Calculations on HfTiCr4 [F-43m] with DFT (r2SCAN) (remark: metallic, and in good metals electrons carry most of the heat) yield a B/G ratio of 2.80, a P-wave velocity V$_{P}$ of 5.94 km s⁻¹, a v$_{t}$ of 2.92 km s⁻¹, an average speed of sound of 3.28 km s⁻¹, a T$_{Debye}$ of 406 K and a lower limit of lattice thermal conductivity of 1.1 W/(m·K). With DFT (r2SCAN), we obtain for InMg$_{2}$Y [F$\bar{4}$3m] a per-atom electron population of the occupied Y(4d) states of 2.7, a mean energy of the filled yttrium 4d states measured from the Fermi level of -2.15 eV, a per-atom electron population of the occupied In(5s) states of 1.3, a mean energy of the filled indium 5s states measured from the Fermi level of -6.38 eV, a per-atom electron population of the occupied In(5p) states of 3.1 and a mean energy of the filled indium 5p states measured from the Fermi level of -2.71 eV. Calculations on Sc$_{2}$OCl$_{2}$ [C2/m] with r2SCAN+rVV10 yield a net spin moment of 0.00 Bohr magnetons per atom. Calculations on Zn$_{5}$Au$_{7}$Ca [Imm2] with DFT (r2SCAN) yield a V/N of 17.1 A^3/atom. With DFT (r2SCAN), we obtain for V$_{4}$RhS$_{8}$ [P$\bar{1}$] a B/G ratio of 1.51, a P-wave velocity V$_{P}$ of 5.74 km s⁻¹, a v$_{t}$ of 3.40 km s⁻¹, an average speed of sound of 3.77 km s⁻¹, a T$_{Debye}$ of 436 K and a lower limit of lattice thermal conductivity of 1.1 W/(m·K). Calculations on KAgHgBr6 [P1] with r2SCAN+rVV10 shifted to the HSE06 gap yield a RI (long-wavelength limit) of 2.20, a high-frequency relative permittivity of 4.84, a n at 589 nm of 2.47, a Δn (long-wavelength limit) of 0.814, a refractive-index anisotropy at 589 nm of 1.293 and a photon energy hν at the 1 per micron onset of direct absorption of 2.65 eV. Calculations on PbRb$_{3}$Ge$_{2}$Cl$_{9}$ [P$\bar{3}$m1] with r2SCAN+rVV10 shifted to the HSE06 gap yield an ordinary refractive index at 589 nm of 2.42 and a refractive index n$_{c}$ at 589 nm of 2.44. Calculations on Zr6RhS2 [Pnnm] with DFT (r2SCAN) yield a bulk resistivity times mean free path along the axis where the product is largest of 67.1 ×10⁻¹⁶ Ω m².